SiC (#186), substitutional Pb on the Si site at the (4,4) quadruple Shockley stacking fault on the (0001) plane, 4H polytype, Zhdanov notation read towards the Si face, charge state 0 by PBEsol on rescaled r2SCAN geometries (VASP) (remark: not checked against measurements) → stacking-fault segregation energy (site closest to the fault plane, bulk h-site reference, negative if favorable) -0.008 eV
Ru (#194), Ag substituting for Ru at the I1 intrinsic stacking fault on (0001) by r²SCAN (remark: not checked against measurements; the reference site may not be converged) → E$_{seg}$ at the site nearest the fault plane, negative for binding -0.463 eV
Cu (#225), Nb_Cu at the (111) CTB by RPBE on r2SCAN geometries (remark: not checked against measurements) → E$_{seg}$ at the site nearest the fault plane, negative for binding 0.047 eV, segregation energy at the lowest-energy site near the fault (negative = bound) -0.004 eV